Computed values

YTiRuO₆ [P2₁/m] | r²SCAN, with HSE06's ε∞ | highest optical phonon frequency for q → 0 including the nonanalytic term 841 cm⁻¹ | static birefringence 1.65